First-principles data

## Ni<sub>4</sub>O<sub>5</sub>Zn in C2/m
r2SCAN+U results
remark: without scattering by spins
lattice thermal conductivity along a at 300 K by the Boltzmann equation in r2SCAN+U: 18.64 W/(m K)
lattice thermal conductivity along b at 300 K by the Boltzmann equation in r2SCAN+U: 22.77 W/(m K)
lattice thermal conductivity along c at 300 K by the Boltzmann equation in r2SCAN+U: 18.81 W/(m K)
lattice thermal conductivity in its best direction at 300 K by the Boltzmann equation in r2SCAN+U: 22.77 W/(m K)
mean lattice thermal conductivity with one isotope of each element at 300 K by the Boltzmann equation in r2SCAN+U: 19.74 W/(m K)

## Ruddlesden–Popper Sr3Ti2O7 in I4/mmm
r2SCAN+U results
lattice thermal conductivity along a at 300 K by the Boltzmann equation in r2SCAN+U: 6.07 W/(m K)
lattice thermal conductivity along b at 300 K by the Boltzmann equation in r2SCAN+U: 6.07 W/(m K)
lattice thermal conductivity along c at 300 K by the Boltzmann equation in r2SCAN+U: 3.22 W/(m K)
lattice thermal conductivity in its best direction at 300 K by the Boltzmann equation in r2SCAN+U: 6.07 W/(m K)
free path beyond which half of the heat is carried at 300 K by the Boltzmann equation in r2SCAN+U: 3.6 nm
mean lattice thermal conductivity with one isotope of each element at 300 K by the Boltzmann equation in r2SCAN+U: 5.13 W/(m K)

## CaNiO<sub>7</sub>P<sub>2</sub> in P-1
r2SCAN+U results
remark: without scattering by spins
lattice thermal conductivity along a at 300 K by the Boltzmann equation in r2SCAN+U: 2.16 W/(m K)
lattice thermal conductivity along b at 300 K by the Boltzmann equation in r2SCAN+U: 2.53 W/(m K)
lattice thermal conductivity along c at 300 K by the Boltzmann equation in r2SCAN+U: 1.81 W/(m K)
lattice thermal conductivity in its best direction at 300 K by the Boltzmann equation in r2SCAN+U: 2.59 W/(m K)
mean lattice thermal conductivity with one isotope of each element at 300 K by the Boltzmann equation in r2SCAN+U: 2.17 W/(m K)

## Cu<sub>2</sub>NiO<sub>5</sub>Si in C2/m
r2SCAN+U results
remark: without scattering by spins
lattice thermal conductivity along a at 300 K by the Boltzmann equation in r2SCAN+U: 7.16 W/(m K)
lattice thermal conductivity along b at 300 K by the Boltzmann equation in r2SCAN+U: 5.82 W/(m K)
lattice thermal conductivity along c at 300 K by the Boltzmann equation in r2SCAN+U: 10.55 W/(m K)
lattice thermal conductivity in its best direction at 300 K by the Boltzmann equation in r2SCAN+U: 10.86 W/(m K)
mean lattice thermal conductivity with one isotope of each element at 300 K by the Boltzmann equation in r2SCAN+U: 7.03 W/(m K)